{"formula": "AgAlGeS4", "sg": "#1", "xc": "PET-MAD-S 1.6 (machine-learned potential)", "cell volume per atom [A^3/atom]": 22.8}
{"formula": "SnSi4Ge4C", "sg": "#8", "case": "+0.75% biaxial strain in the (100) plane", "xc": "r²SCAN", "cell volume per atom [A^3/atom]": 20.2}
{"formula": "Cu3Au-type Mn3Ge", "xc": "r2SCAN+rVV10", "cell volume per atom [A^3/atom]": 13.4}
{"formula": "Ni2CuIn", "sg": "#123", "xc": "PET-OMat-S (machine-learned potential)", "cell volume per atom [A^3/atom]": 13.3}
{"formula": "La2Hf2O5Se2", "sg": "I4/mmm", "xc": "r²SCAN", "cell volume per atom [A^3/atom]": 18.4}
{"formula": "CIN", "sg": "#59", "case": "at 1.5 GPa", "xc": "r2SCAN+D3(BJ)", "cell volume per atom [A^3/atom]": 23.0}
{"formula": "C12H12Cl4AuN2", "sg": "P-1", "case": "at 1.5 GPa", "xc": "r2SCAN+D3(BJ)", "cell volume per atom [A^3/atom]": 10.7}
{"formula": "Rb3CoH6", "sg": "Fm-3m", "case": "-1.2% biaxial strain in the (111) plane", "xc": "HSE06", "cell volume per atom [A^3/atom]": 15.4}